First-principles data

HSE06 on r²SCAN geometries run on amorphous Ga2O3, O atom (bonded to 3 Ga; 3.66 Å from the defect) at interstitial H (charge -1; as H on metal; nearest metals Ga at 1.6 Å, Ga at 2.3 Å, Ga at 3.0 Å, Ga at 3.1 Å and Ga at 3.2 Å) (remark: such values missed their lab check; a learned potential made the glass; usually not the lowest form at this charge) finished: C_Q (e²qQ/h) of ¹⁷O = 5.01 MHz
DFT (PBEsol) run on Si(100)-(2×1), with one H on each dimer atom, band of the antisymmetric stretch of H bonded to Ru and Si (one mode per cell) at the reacting site after the step Si-H* + Ru(EtCp)(dmpd) → Si-Ru(EtCp)* + Hdmpd (dmpd = 2,4-dimethylpentadienyl), 1.2 nm² cell (remark: the product may have lower forms) finished: harmonic vibrational wavenumber ν̃ = 1033 1/cm
hybrid DFT (HSE06) run on rhombohedral LaAlO3 (space group R-3c, no. 167), (F_O + V_O) complex, ground-state configuration along the migration path (remark: rough, as the host's stress is far from linear; the pair may not be bound; a rival form or path lies close; not checked against measurements) finished: relaxation volume in charge state +3 with the Fermi level at the valence band maximum = 1.8 Å3, relaxation volume in charge state +3 with the Fermi level at the conduction band minimum = -2.5 Å3
rev-vdW-DF2 run on atomic Ta adsorbed on Si-terminated TaSi2(10-12) precovered with 5.2 Cl per nm², 1.53 nm² cell (remark: the surface itself rearranges) finished: minimum bond length from adsorbed-species tantalum to surface silicon = 2.54 angstrom, nearest-neighbor distance from adsorbate Ta to surface Ta = 2.56 angstrom
HSE06 (partly with r²SCAN force constants) + T-matrix run on bixbyite In2O3 (space group Ia-3, no. 206), Ga_In, +2 charge state, on the S6 indium site (remark: not checked against measurements; the defect's scattering is probably a little low; a charged defect's resonance can depend on the cell's size; rough, as an atom is too loosely held to be harmonic) finished: first (lowest) phonon-scattering resonance frequency, from phase shifts, whether sharp or broad = 2.4 THz
r²SCAN on r²SCAN+rVV10 geometries run on surface-hydroxylated anatase TiO2(001) (4.7 OH_t/nm²), surface O atom (bonded to H and 2 Ti; 1.3 Å below the adsorbate-free surface's top heavy atom) beside intact adsorbed SiHCl3, surface coverage 0.78 nm⁻² (remark: the real surface's full reconstruction is left out) finished: net Bader charge of the oxygen atom in the ground state = -1.29 e, Bader charge on O in the core-hole state, including the charge of the hole = -0.89 e
DFT (PBEsol) run on α-cristobalite SiO2(101) surface with 4.9 single silanol groups per nm², band of the rock of CH3 bonded to Si (the highest in wavenumber of 3 such; 3 modes per cell) at the reacting site before the step O-SiMe3* + BCl3 → O-BCl2* + SiMe3Cl (earlier: SiMe3(NMe2) binds at O-H and loses NMe2 as HNMe2), cell area 1.6 nm² (remark: such values missed their lab check in r2SCAN+rVV10) finished: intensity-weighted harmonic frequency ΣI_iω_i/ΣI_i = 831 1/cm
HISS run on hexagonal La2O3 (space group P-3m1, no. 164), O_i, total magnetic moment 0 μB for q = +2 and 1 μB for q = +1, metastable configuration at q = +1 (remark: one charge is never the lowest (negative U); this method missed its lab check) finished: transition level ε(2+/+) measured from the VBM = 1.77 eV, transition level ε(2+/+) measured down from the CBM = 4.12 eV
optB86b-vdW on r²SCAN geometries run on NbB2 (space group P6/mmm, no. 191), Sc diffusion by exchange with a vacancy, substituting for Nb, as a complex with a vacant Nb site (remark: not checked against measurements) finished: solute–vacancy binding enthalpy at 0 K (positive when the pair is bound) = 0.02 eV
r²SCAN-D4//ωB97X-D3(BJ) run on the gas-phase protolysis MoO(OH)3Cl + H2O → MoO(OH)4 + HCl (remark: the same calculation in ωB97M-V missed its lab check on transition metals' reaction enthalpies) finished: reaction enthalpy ΔHr (298 K) = 30.9 kJ/mol
RPBE run on volume diffusion of molybdenum in its own lattice (remark: the same calculation in r2SCAN missed its lab check) finished: migration barrier of the Mo self-interstitial = 0.06 eV
PBEsol on rescaled r²SCAN geometries run on Al (space group Fm-3m, no. 225), interstitial N paired with Ru substituting for Al, 108-atom host supercell (remark: not checked against measurements; may not be converged with the k-mesh; only an order of magnitude, with no vibrational entropy) finished: base-10 logarithm of the mass-action constant for pair formation at 100 °C (dilute solution, concentrations per host atom) = 1.5, base-10 logarithm of the mass-action constant for pair formation at 400 °C (dilute solution, concentrations per host atom) = 1.3
rev-vdW-DF2 run on RuH2(PF3)4 adsorbed on Ru(0001) precovered with 5.7 NH per nm², 1.59 nm² cell (remark: an adsorbed state may be short-lived; only a state on top of the layer, and a chemisorbed one may have been missed; it may split as it lands) finished: largest Ru-P bond length inside the adsorbate = 2.27 angstrom, largest F-P bond length inside the adsorbate = 1.58 angstrom, largest Ru-H bond length inside the adsorbate = 1.66 angstrom
PBEsol ΔSCF on HSE06 geometries run on Hf0.5Zr0.5O2/SiO2 on Si(001), O atom (bonded to 1 Hf at 1.93 Å and 1 Zr at 1.99 Å with an angle of 102°; 2.4 Å from the defect's centre; 0.2 Å into the amorphous SiO2 from the SiO2/Hf0.5Zr0.5O2 interface nearest the channel's lower face) at interstitial H (charge -1; 2.2 Å into the amorphous SiO2 from the SiO2/Hf0.5Zr0.5O2 interface nearest the channel's lower face) in a stack (remark: atoms' shifts narrowly missed their lab check; one small model of the interface) finished: ΔEB(O 1s) relative to the average inside the defect-free amorphous SiO2 on the upper channel surface = -2.56 eV, initial-state ΔEB of O 1s relative to the mean line in amorphous SiO2 on the channel's upper surface without the defect = -1.27 eV, final-state contribution to the O 1s core-level shift, referenced to the mean line in the defect-free amorphous SiO2 on the channel's upper face = -1.29 eV
hybrid DFT (HSE06) run on α-Al2O3 (space group R-3c, no. 167), (Ge_Al + O_i) complex, charge 0, spin 1/2, about C1 symmetry, nucleus: O with 4 Al at 1.82 to 1.99 Å, 2.16 Å from the atom with the most spin (remark: this charge is never the stable one) finished: isotropic part of the ¹⁷O hyperfine tensor = -30.0 MHz, ¹⁷O anisotropic HFCC A_aniso (A∥ = A_iso + 2A_aniso) = -7.90 MHz, eQV_zz/h at the ¹⁷O nucleus = 2.08 MHz, η_EFG = 0.72, net spin within the atom's Voronoi cell = 0.043 electrons, PAW-sphere s spin population of the atom = 0.004 electrons
r²SCAN+rVV10 run on diamond (110) face with all other surface sites capped by H atoms, reaction B(CH3)3(g) → B(CH3)2* + CH3* (dissociative adsorption) at two bonded surface atoms (bare C and bare C), 1.07 nm² surface cell (remark: this method missed its lab check on barriers; a higher saddle may lie on the way) finished: surface reaction barrier from the adsorbed reactant, E_act = 1.29 eV, apparent activation energy (TS relative to the separated reactants) = 0.86 eV, Ea,rev = 1.55 eV, overall reaction barrier, maximum energy rise from any state to a subsequent state = 1.29 eV
PBEsol on HSE06 geometries run on amorphous InGaZn4O7 capped with amorphous Al2O3, interstitial O (charge -2; 0.3 Å into the amorphous Al2O3 from the interface; nearest its centre are O at 0.0 Å, Al at 1.8 Å and Al at 1.8 Å) in a stack (remark: atoms' shifts narrowly missed their lab check; one small model of the interface; includes a wider rearrangement of the stack; atoms move off their sites) finished: defect-induced Al 2p XPS binding energy shift in the initial-state approximation for the one atom of the lower-valued of 2 types located 1.8 Å from the center of the defect = -1.33 eV, defect-induced ΔEB(Al 2p) (initial state, one atom 1.8 Å from the defect center, higher of 2 distinct values there) = -0.37 eV, initial-state shift in the 3d binding energy of one indium atom caused by the defect centered 2.1 Å away = -0.26 eV, defect-induced O 1s XPS binding energy shift in the initial-state approximation for the one atom of the lower-valued of 2 types located 2.7 Å from the center of the defect = -1.81 eV, defect-induced ΔEB(O 1s) (initial state, one atom 2.7 Å from the defect center, higher of 2 distinct values there) = -0.21 eV, initial-state shift in the 1s binding energy of one oxygen atom caused by the defect centered 2.8 Å away = -0.26 eV
hybrid DFT (HSE06) run on V_O + S near the interface of a-La2O3 on a-SiO2, 0.5 Å from interface 1 on the amorphous La2O3 side (remark: one site in one model; its depth differs with its charge; this method missed its lab check) finished: Fermi-contact term A_iso for Si-29, atom of highest spin density, q = -1 = -1127.1 MHz
r²SCAN+rVV10 run on bilayer of GaSe-type Ga2SeTe (Se-Ga-Ga-Te from the bottom) on SnSe2 sliding from AbC AbbA to AbC BccB stacking, atomic planes listed from the bottom, A/B/C for anions, layers strained to share one in-plane unit cell (remark: not checked against measurements) finished: lattice constant a = 3.866 angstrom, in-plane strain εxx = εyy of the SnSe2 layer = 1.31 %, biaxial strain of the GaSe-type Ga2SeTe (Se-Ga-Ga-Te from the bottom) layer = -1.25 %, magnitude of the electrostatic potential step across a lone GaSe-type Ga2SeTe layer on this lattice = 0.339 V, change in the electrostatic potential offset (upper vacuum plateau minus lower) = 9.4 mV, switchable 2D sheet polarization (half the size of the change in dipole per area normal to the plane) = 0.041 pC/m
ωB97M-V//ωB97X-D3(BJ) run on gas-phase dissociation P(NEtMe)2(OH)⁺ → P(NEtMe)2 + OH⁺ (remark: not checked against measurements) finished: D(0 K) = 9.98 eV
optB88-vdW//rev-vdW-DF2 run on reaction Ni(Me-amd)2* → Ni(CH3NC(CH3)NCH2)(Me-amd)* + H* on Ni(111), Me-amd: N,N'-dimethylacetamidinate (remark: this method puts whole depositions too far uphill) finished: energy of reaction with all species adsorbed separately = -0.14 eV
hybrid DFT (HSE06) run on CuAu-type In0.5Ga0.5As, Au_Ga, ordered alloy, lowest-energy configuration for each charge state (remark: not checked against measurements) finished: change in defect formation energy at -1.5% volumetric strain under hydrostatic deformation, charge state -1, Fermi level at the VBM = 22 meV, change in defect formation energy at +1.5% volumetric strain under hydrostatic deformation, charge state -1, Fermi level at the VBM = -22 meV, change in defect formation energy at -2% biaxial strain in the (001) plane for charge state -1, with the Fermi level at the VBM = 102 meV, change in defect formation energy at +2% biaxial strain in the (001) plane for charge state -1, with the Fermi level at the VBM = -140 meV, formation enthalpy change of the defect in charge state -1 with uniaxial loading along the tetragonal-cell [100] direction to -1% strain, Fermi energy at the valence-band edge = -13 meV, formation enthalpy change of the defect in charge state -1 with uniaxial loading along the tetragonal-cell [100] direction to +1% strain, Fermi energy at the valence-band edge = -61 meV
transition-state theory on PBEsol with r²SCAN+rVV10's prefactor run on isolated Zn adatom at the A-type step (square microfacet) of Re(0001) (remark: the same calculation in r2SCAN+rVV10 missed its lab check on barriers; only a scale, as the barrier is under 3 kT) finished: single-path rate of terrace migration by hopping at 250 °C = 1.7e+11 s⁻¹, single-path rate of terrace migration by hopping at 400 °C = 2.9e+11 s⁻¹
HSE06//r²SCAN+rVV10 run on initially bare tetragonal SrTiO3(001), SrO-ended, after replacing 2.5 O per nm² by S, reaction O(surface) + 1/2 S2(g) → S(surface) + 1/2 O2(g), 1.21 nm² cell (remark: not checked against measurements) finished: mean energy change of the reaction on going from zero to this coverage = 0.45 eV